Na<sub>3</sub>PdMnO<sub>4</sub> (Cmcm); PBE+U; energy of formation: -1.6 eV per atom